Calculated properties

Cu2MgSnS4 (space group Pmn21), temperature: 300, bands: hse06, carriers: holes, doping: 19 by AMSET (r²SCAN's bands fitted to HSE06's, with spin-orbit coupling) => hole mobility at 300 K (AMSET) 35.7 cm2/V·s, hole mobility μ<sub>h</sub> at 300 K along the second-highest-mobility axis (AMSET) 22 cm2/V·s, relative contribution of polar optical phonons to hole scattering in the pure crystal at 300 K 89 %, intrinsic hole–polar-phonon scattering rate at 300 K 37.4 per ps, AMSET-calculated mobility at 300 K for a hole concentration of 10¹⁹ cm⁻³ 23 cm2/V·s, p-type conductivity at p = 10¹⁹ cm⁻³ and 300 K (AMSET) 37 S/cm